DFT results

a-Si$_3$N$_4$ surface bearing 4.3 NH$_2$ groups and 4.3 NH groups per nm², reaction [C5H7O2]* + Mo(PhEt)2 → [C5H7O2]Mo(PhEt)* + PhEt (Mo(PhEt)2 = bis(ethylbenzene)molybdenum) at a full inhibitor layer of acetylacetone (enol) (bound by Hacac + NH2* → C5H7O2* + NH3; 3.4 per nm²), 10 Pa gas pressure, 1.16 nm² cell by transition-state theory on r²SCAN+rVV10 (remark: not checked against measurements; from a constrained structure, not a true saddle; its edge-sharing tetrahedra may be unusually reactive; one patch of a glass that a learned potential made; the products lie above the transition state; the slab has a lower form; with estimated vibrations) → Arrhenius activation energy at 250 °C, relative to the adsorbed state 1.88 eV, log10 of the frequency factor for reaction of the adsorbed molecule in s⁻¹ at 250 °C 11.6, log10 of the forward rate constant from the adsorbed state (s⁻¹) at 250 °C -6.5, decadic logarithm of the reaction probability per incident molecule at 250 °C -17.9
clean TiN(100), reaction [C2H5O]* + MoF6 → F* + [C2H5O]MoF5 at a full inhibitor layer of ethanol (bound by EtOH → C2H5O* + ½ H2; 6.7 per nm²), 10 Pa gas pressure, 1.78 nm² cell by transition-state theory on rev-vdW-DF2//r²SCAN+rVV10 (remark: not checked against measurements; each molecule is taken to wait as the bound ion; from a constrained structure, not a true saddle; its electronic state is in doubt; the adsorbed precursor is ionized, so this holds only at about one per cell; with estimated vibrations) → Arrhenius activation energy at 400 °C, relative to the adsorbed state 1.65 eV, log10 of the forward rate constant from the adsorbed state (s⁻¹) at 400 °C -1.6
clean amorphous Al$_2$O$_3$, reaction Ru(EtCp)2 → Ru(EtCp)* + EtCp* (Ru(EtCp)2 = bis(ethylcyclopentadienyl)ruthenium), 10 Pa gas pressure, 1.11 nm² cell by transition-state theory on HSE06-D3(BJ)//r²SCAN+rVV10 (remark: r2SCAN+rVV10 missed its lab check on sticking probabilities; includes a rearrangement of the surface; one patch of a glass that a learned potential made; the saddle covers only part of the step) → Arrhenius activation energy at 250 °C, relative to the adsorbed state 2.24 eV, log10 of the forward rate constant from the adsorbed state (s⁻¹) at 250 °C -7.8, log10 of the one-way (forward) rate per site in s⁻¹ at 250 °C, with no reverse reaction -7.8
bare Ru(0001), reaction Ru(EtCp)2 → C14H17Ru* + H* (by C-H scission; Ru(EtCp)2 = bis(ethylcyclopentadienyl)ruthenium) at a full inhibitor layer of trichloro(propyl)silane (bound by Si(nPr)Cl3 → SiC3H7Cl* + 2 Cl*; 1.3 per nm²), 1.57 nm² cell, gas at 10 Pa by transition-state theory on optB88-vdW//r²SCAN+rVV10 (remark: not checked against measurements; from a constrained structure, not a true saddle; the inhibitors move aside, over an unknown barrier; with estimated vibrations) → Arrhenius activation energy at 250 °C, relative to the adsorbed state 0.55 eV, log10 of the forward rate constant from the adsorbed state (s⁻¹) at 250 °C 7.8, common logarithm of the rate coefficient for the reverse process (per second) at 250 °C 1.4, decadic logarithm of the reaction probability per incident molecule at 250 °C 0.0
bare tungsten(110), reaction Mo(CO)6 → Mo(CO)5* + CO* at a full inhibitor layer of 1-hexyne (bound by BuCCH → C6H9* + ½ H2; 5.4 per nm²), less one molecule per cell,, 10 Pa gas pressure, 1.48 nm² cell by transition-state theory on r²SCAN+rVV10 (remark: not checked against measurements; a structure isn't fully relaxed; an upper limit; from a constrained structure, not a true saddle; its electronic state is in doubt; other bonds change too; the top may be a constrained point on the way into the layer; the true top may be higher; with estimated vibrations) → Arrhenius activation energy at 250 °C, relative to the adsorbed state 1.77 eV, log10 of the frequency factor for reaction of the adsorbed molecule in s⁻¹ at 250 °C 10.0, log10 of the forward rate constant from the adsorbed state (s⁻¹) at 250 °C -7.1
methylated amorphous SiO2 (a model of SiOCH), with 2.8 Si-CH3 and 1.4 OH per nm², reaction O-H* + SiH2(NEt2)2 → O-SiH2(NEt2)* + HNEt2 (SiH2(NEt2)2 = bis(diethylamino)silane) at a full inhibitor layer of (dimethylamino)trimethylsilane (bound by SiMe3(NMe2) + H* → SiC3H9* + C2H7N; 0.7 per nm²), 1.45 nm² cell, gas at 10 Pa by transition-state theory on optB88-vdW//r²SCAN+rVV10 (remark: not checked against measurements; a higher saddle may lie on the way; an unconfirmed saddle; one patch of a glass that a learned potential made; the slab may have a lower form; with estimated vibrations) → Arrhenius activation energy at 250 °C, relative to the adsorbed state 1.02 eV, log10 of the forward rate constant from the adsorbed state (s⁻¹) at 250 °C 1.6, decadic logarithm of the reaction probability per incident molecule at 250 °C -8.0
amorphous HfO$_2$ surface with an OH density of 6.7 nm⁻², reaction O-H* + BuCN → O-(BuCN·H)* (BuCN = pentanenitrile), 10 Pa gas pressure, 1.19 nm² cell by transition-state theory on rev-vdW-DF2//r²SCAN+rVV10 (remark: this method missed its lab check on sticking probabilities; one patch of a glass that a learned potential made) → Arrhenius activation energy at 250 °C, relative to the adsorbed state 1.22 eV, log10 of the forward rate constant from the adsorbed state (s⁻¹) at 250 °C -1.2, common logarithm of the rate coefficient for the reverse process (per second) at 250 °C 1.0, log10 of the one-way (forward) rate per site in s⁻¹ at 250 °C, with no reverse reaction -6.3
bare copper(111), reaction HfI4 → HfI3* + I* at a full inhibitor layer of acetic acid (bound by AcOH → C2H3O2* + ½ H2; 6.7 per nm²), less one molecule per cell,, 10 Pa gas pressure, 1.48 nm² cell by transition-state theory on r²SCAN+rVV10 (remark: not checked against measurements; from a constrained structure, not a true saddle; the inhibitors move aside, over an unknown barrier; the top may be a constrained point on the way into the layer; with estimated vibrations) → Arrhenius activation energy at 250 °C, relative to the adsorbed state 0.59 eV, log10 of the frequency factor for reaction of the adsorbed molecule in s⁻¹ at 250 °C 14.1, log10 of the forward rate constant from the adsorbed state (s⁻¹) at 250 °C 8.4, common logarithm of the rate coefficient for the reverse process (per second) at 250 °C -11.8, decadic logarithm of the reaction probability per incident molecule at 250 °C -3.4
bare molybdenum(110), reaction [CH3S]* + Mo(CO)6 → [CH3S]Mo(CO)5* + CO at a full inhibitor layer of methanethiol (bound by MeSH → CH3S* + ½ H2; 7.8 per nm²), 10 Pa gas pressure, 1.54 nm² cell by transition-state theory on r²SCAN+rVV10 (remark: not checked against measurements; from a constrained structure, not a true saddle; with estimated vibrations) → Arrhenius activation energy at 250 °C, relative to the adsorbed state 2.10 eV, log10 of the frequency factor for reaction of the adsorbed molecule in s⁻¹ at 250 °C 9.0, log10 of the forward rate constant from the adsorbed state (s⁻¹) at 250 °C -11.2, decadic logarithm of the reaction probability per incident molecule at 250 °C -24.3
amorphous Si$_2$N$_2$O surface model with NH$_2$, OH and NH groups at respective areal densities of 1.7, 3.4 and 3.4 nm⁻², reaction O-H* + GeH4 → O-GeH3* + H2, 10 Pa gas pressure, 1.18 nm² cell by transition-state theory on ωB97M-V//r²SCAN+rVV10 (remark: r2SCAN+rVV10 missed its lab check on sticking probabilities; its edge-sharing tetrahedra may be unusually reactive; one patch of a glass that a learned potential made; the slab has a lower form) → Arrhenius activation energy at 250 °C, relative to the adsorbed state 1.67 eV, log10 of the forward rate constant from the adsorbed state (s⁻¹) at 250 °C -4.9, common logarithm of the rate coefficient for the reverse process (per second) at 250 °C -6.5, decadic logarithm of the reaction probability per incident molecule at 250 °C -17.0
Cu2O(100) with 5.6 bridging OH per nm² (a model of copper's native oxide), reaction O-H* + HfCp2Cl2 → O-Hf(C5H5)2Cl* + HCl (HfCp2Cl2 = dichlorobis(cyclopentadienyl)hafnium), 1.43 nm² cell, gas at 10 Pa by transition-state theory on HSE06-D3(BJ)//r²SCAN+rVV10 (remark: r2SCAN+rVV10 missed its lab check on sticking probabilities) → Arrhenius activation energy at 250 °C, relative to the adsorbed state 0.61 eV, log10 of the forward rate constant from the adsorbed state (s⁻¹) at 250 °C 6.9, common logarithm of the rate coefficient for the reverse process (per second) at 250 °C 11.4, decadic logarithm of the reaction probability per incident molecule at 250 °C 0.0
amorphous TiO$_2$ surface with an OH density of 4.1 nm⁻², reaction O-H* + HfI4 → O-HfI3* + HI, 10 Pa gas pressure, 1.46 nm² cell by transition-state theory on optB88-vdW//r²SCAN+rVV10 (remark: r2SCAN+rVV10 missed its lab check on sticking probabilities; one patch of a glass that a learned potential made) → Arrhenius activation energy at 250 °C, relative to the adsorbed state 0.40 eV, log10 of the forward rate constant from the adsorbed state (s⁻¹) at 250 °C 9.1, common logarithm of the rate coefficient for the reverse process (per second) at 250 °C 10.6, decadic logarithm of the reaction probability per incident molecule at 250 °C 0.0